trigonal Hg<sub>3</sub>S<sub>2</sub>Se [#156], at 6 GPa | PET-OMAD-S (machine-learned potential) | volume 24.2 Å^3/atom